Computed values

| Formula | Space group | System | Method | Remark | Formation energy [eV] |
|---|---|---|---|---|---|
| RhAgTe4 | P2/m | neutral tellurium vacancy (3-fold site), 24-atom cell, μ_i = μ_i(pure element) | MS0 | doubtful: it includes the strain energy of another functional's geometry | 1.5 |
| MoNi3 | Pm-3n | neutral Mo vacancy, 32-atom cell, Ni-rich | rev-vdW-DF2 | doubtful: it includes the strain energy of another functional's geometry | 2.4 |